- amorphous Si33.33O66.67 (at.%), fluorine substitutional on oxygen, mean over sites: hybrid DFT (HSE06) (remark: this method failed its lab check; a learned potential made the glass; HSE06 spreads holes too much in silica) defect U_eff, charge state 0 0.33 eV
- amorphous Ag7Sb43Se50: r2SCAN+rVV10 (remark: a learned potential made the glass) density 5.54 g/cm³